First-principles data

When La₂ScHfPt₂ [No. 72] is calculated with r2SCAN meta-GGA, the D(E_F) with spin-orbit interaction is 0.95 per eV per atom and the cohesive energy with SOC is 5.63 eV/atom.
When CaNiZn [No. 12] is calculated with r2SCAN meta-GGA (remark: metallic, and in good metals electrons carry most of the heat), the B/G ratio is 2.20, the speed of sound (longitudinal) is 4.35 km/s, the shear wave velocity is 2.31 km/s, the average sound velocity is 2.58 km/s, the Debye temperature (Θ_D) is 286 K and the amorphous limit of the lattice thermal conductivity is 0.69 W/(m K).